Calculated properties

Within r²SCAN on HSE06 geometries, a substitutional Zn atom complexed with interstitial Co in diamond cubic silicon (space group Fd-3m) (charge 0, spin 1/2, about Cs symmetry) (remark: the ground state is unsure; may be spin-contaminated) is found to have a spin population summed over all Co atoms of 1.47 electrons, a spin population summed over all Si atoms of -0.46 electrons and a spin population summed over all Zn atoms of -0.01 electrons.